Calculated properties

Crystal & System & Theory & Remark & Activation barrier (from the adsorbed state) [eV] & Transition-state energy (relative to the separated reactants) [eV] & Reverse barrier (from an intermediate) [eV] & Overall barrier (largest rise from any state to a later one) [eV] \\
\hline
β-phase Si3N4 (0001) surface functionalized with fluorine at 6.0 atoms/nm² and NH at 6.0 groups/nm² & etch step (*N)2SiF2 + FNO(g) → (*N)SiF3 + *N(NO) (FNO breaking the Si-N back bond; once the site has reacted with 1 HF; the site also has a dative bond to *NH2), 1.50 nm² cell & r²SCAN+rVV10 & this method missed its lab check on barriers; a lower path may exist & 0.45 & 0.10 & 0.12 & 0.45 \\